crystal & system & functional & remark & result \\
\hline
unsupported (001) nanosheet comprising 6 cationic layers of m-ZrO2 (P21/c) & 2×1 cell, bare, doped with 2 N for O and 1 O vacancy per 54 Å² cell, dopants in the outermost cation layer & r²SCAN on r²SCAN+rVV10 geometries & not checked against measurements & solution energy (taking up NH3 and giving off H2O) 2.665 eV per N; change on doping in the vacuum-level step (face near the dopants minus far face) -0.72 eV \\
R3m-phase InGaZnO4 doped on the Zn site at Sn/(Sn + Zn) = 25 at.% (3.1×10²¹ Sn atoms/cm³) & crystal with separate Ga and Zn layers, neutral dopants in a periodic supercell, undoped r2SCAN lattice parameters, C_s site symmetry, without SOC & TASK on r²SCAN geometries & not checked against measurements; the host is distorted throughout the cell; another form is close in energy, and other methods may prefer it; the conduction band edge is ill-defined & shift on doping of the lowest level into which the conduction band edge splits -1.258 eV; spectral weight of the lowest level into which the conduction band edge splits 60 %; shift on doping of the second-lowest level into which the conduction band edge splits 1.237 eV; spectral weight of the second-lowest level into which the conduction band edge splits 36 % \\
amorphous In-Ga-O with In:Ga = 1:1 & O atom (bonded to 2 In and 2 Ga; 3.94 Å from the defect) at interstitial H (charge +1; as a hydroxyl; nearest metals Ga at 2.5 Å, In at 2.6 Å, Ga at 2.6 Å, Ga at 2.7 Å and In at 2.8 Å) & LAK on r²SCAN geometries & such values missed their lab check; a learned potential made the glass; includes a lasting rearrangement of the glass & quadrupole coupling C_Q of ¹⁷O -2.99 MHz \\
reaction SiI2N(CH3)2* → SiIN(CH3)2* + I* on Si-terminated ZrSi2(021) (axes c < a < b) & - & rev-vdW-DF2 & this method missed its lab check; no saddle was found on the path; the top lies below the separated reactants or products & energy of the proposed path's top above the adsorbed reactant -0.09 eV \\